compound  space group  theory  DOS within ~0.2 eV of EF [states/eV per atom]
1T-PtSe2  P-3m1  r²SCAN  0.199